Computed values

With HSE06, we obtain for Li on Mg's site in BaMg2Sb2 (space group P-3m1) a (0/-1) thermodynamic transition level above the valence band edge of 0.03 eV and a (0/-1) thermodynamic transition level below the conduction band edge of 1.33 eV. Calculations on the point defect La_Ba in orthorhombic Ba₅Se₄S (space group Immm) (site 4i at 0 0 0.4) with r²SCAN+rVV10 with HSE06 band edges yield a (+1/0) thermodynamic transition level above the valence band edge of 2.80 eV and a (+1/0) thermodynamic transition level below the conduction band edge of 0.04 eV. Calculations on the point defect S_In in monoclinic InBiS₃ (space group P2₁/m) with DD-RSH-CAM yield a (+1/0) thermodynamic transition level above the valence band edge of 1.03 eV, a (+1/0) thermodynamic transition level below the conduction band edge of 1.05 eV, a (0/-1) thermodynamic transition level above the valence band edge of 1.14 eV and a (0/-1) thermodynamic transition level below the conduction band edge of 0.94 eV. With HSE06, we obtain for the Li_Ga-S_N complex in GaN a (+1/0) thermodynamic transition level above the valence band edge of 0.35 eV, a (+1/0) thermodynamic transition level below the conduction band edge of 2.85 eV, a (0/-1) thermodynamic transition level above the valence band edge of 0.79 eV and a (0/-1) thermodynamic transition level below the conduction band edge of 2.41 eV.